Calculated properties

Compound, Space group, System, Method, Result
MgZrRhIr, F-43m, 193Ir Mössbauer spectrum, DFT (r2SCAN), Ir Mössbauer isomer shift with respect to iridium metal 0.84 mm/s; quadrupole splitting (QS) at the Ir site 0.00 mm/s
Zr3Ir2PdZn2Al, Amm2, 193Ir nuclear gamma resonance (NGR) spectrum, DFT (r2SCAN), Ir Mössbauer isomer shift with respect to iridium metal 1.89 mm/s
La3IrGa, P-1, 193Ir nuclear gamma resonance (NGR) spectrum, DFT (r2SCAN), Ir Mössbauer isomer shift with respect to iridium metal 3.01 mm/s
AgMnIrO6, P-31c, 193Ir nuclear gamma resonance (NGR) spectrum, DFT (r2SCAN), Ir Mössbauer isomer shift with respect to iridium metal 0.89 mm/s
Ca8Mg2Ir, C2/m, 193Ir nuclear gamma resonance (NGR) spectrum, DFT (r2SCAN), Ir Mössbauer isomer shift with respect to iridium metal 1.99 mm/s
CaZrTaIr2, I-4m2, 193Ir nuclear gamma resonance (NGR) spectrum, DFT (r2SCAN), Ir Mössbauer isomer shift with respect to iridium metal 2.81 mm/s
ScRuIrIn, Pmmm, 193Ir nuclear gamma resonance (NGR) spectrum, DFT (r2SCAN), Ir Mössbauer isomer shift with respect to iridium metal -0.29 mm/s
CrMn2Ir, P4/mmm, 193Ir nuclear gamma resonance (NGR) spectrum, DFT (r2SCAN), Ir Mössbauer isomer shift with respect to iridium metal 0.61 mm/s
CaIr3Ge7, R-3c, 193Ir Mössbauer spectrum, DFT (r2SCAN), Ir Mössbauer isomer shift with respect to iridium metal -0.24 mm/s
Mg2IrSi2, P4/mbm, 193Ir nuclear gamma resonance (NGR) spectrum, DFT (r2SCAN), Ir Mössbauer isomer shift with respect to iridium metal 0.29 mm/s
Cr2Ir, Fd-3m, 193Ir Mössbauer spectrum, DFT (r2SCAN), Ir Mössbauer isomer shift with respect to iridium metal 0.35 mm/s; quadrupole splitting (QS) at the Ir site 0.00 mm/s
La4IrAu, P2_1/m, 193Ir nuclear gamma resonance (NGR) spectrum, DFT (r2SCAN), Ir Mössbauer isomer shift with respect to iridium metal 2.90 mm/s
HfFeIrSn, F-43m, 193Ir nuclear gamma resonance (NGR) spectrum, DFT (r2SCAN), Ir Mössbauer isomer shift with respect to iridium metal 0.22 mm/s
Ir4Zn2InSn, P4/mmm, 193Ir nuclear gamma resonance (NGR) spectrum, DFT (r2SCAN), Ir Mössbauer isomer shift with respect to iridium metal -1.55 mm/s
Rh6Ir2Zn, C2/m, 193Ir nuclear gamma resonance (NGR) spectrum, DFT (r2SCAN), Ir Mössbauer isomer shift with respect to iridium metal 0.52 mm/s
LiCaIrH6, F-43m, 193Ir Mössbauer spectrum, DFT (r2SCAN), Ir Mössbauer isomer shift with respect to iridium metal 0.58 mm/s; quadrupole splitting (QS) at the Ir site 0.00 mm/s